Simulation summary

At the HSE06 level, La2UN4 (Pbam) shows a theoretical VBM–CBM gap of 2.24 eV.

According to r2SCAN, Ni15InAl4 (P4/mmm) has a theoretical VBM–CBM gap of 0.00 eV.

According to r2SCAN, La3Co2In3 (P-62m) has a theoretical VBM–CBM gap of 0.00 eV.

According to r²SCAN+rVV10, VC10N2H8F3 (I222) has a theoretical VBM–CBM gap of 1.15 eV.

According to r2SCAN, Ca8Al (I4/mmm) has a theoretical VBM–CBM gap of 0.00 eV.

According to r²SCAN+U, MnOsSb2O6 (P21/c) has a theoretical VBM–CBM gap of 0.41 eV.

At the r²SCAN+U level, SrMgCr(PO4)2 (P-1) shows a theoretical VBM–CBM gap of 2.63 eV.

According to r²SCAN+rVV10, (H3O)C2O2Cl2F·5H2O (P-1) has a theoretical VBM–CBM gap of 5.24 eV.

According to GW (G0W0 from r²SCAN), cation-ordered rock-salt trilithium niobate has a theoretical VBM–CBM gap of 6.41 eV.

At the HSE06 level, LiZnAsS4 (I-4) shows a theoretical VBM–CBM gap of 3.12 eV.

At the HSE06 level, CsHgIrF6 (P312) shows a theoretical VBM–CBM gap of 2.23 eV.

According to HSE06, CeIrSiH (P4/nmm) has a theoretical VBM–CBM gap of 0.00 eV.

According to HSE06, CsAgScCl6 (C2) has a theoretical VBM–CBM gap of 1.50 eV.

At the HSE06 level, MgNiPt2O6 (Cmmm) shows a theoretical VBM–CBM gap of 2.68 eV.

At the HSE06 level, ZrOTe (P4/nmm) shows a theoretical VBM–CBM gap of 1.29 eV.

According to HSE06, ScVO2Cl2 (Pmm2) has a theoretical VBM–CBM gap of 2.84 eV.

At the HSE06 level, CuNi2F6 (P42/mnm) shows a theoretical VBM–CBM gap of 3.97 eV.

At the HSE06 level, ZnH2SBr2 (Cmc21) shows a theoretical VBM–CBM gap of 4.02 eV.

According to HSE06, Na3La2UTe6 (C2/m) has a theoretical VBM–CBM gap of 1.35 eV.

At the r2SCAN level, Cu6MnTaSe8 (F-43m) shows a theoretical VBM–CBM gap of 0.29 eV.

According to r²SCAN+U, RbPb2NpCl8 (P2/m) has a theoretical VBM–CBM gap of 2.41 eV.

At the HSE06 level, Rb2ReI4Br2 (C2/m) shows a theoretical VBM–CBM gap of 2.27 eV.

According to r²SCAN+rVV10, Tl5Nb2Cl12 (C2/m) has a theoretical VBM–CBM gap of 0.66 eV.

At the r²SCAN+rVV10 level, Ag2CdSnS4 (Pm) shows a theoretical VBM–CBM gap of 0.00 eV.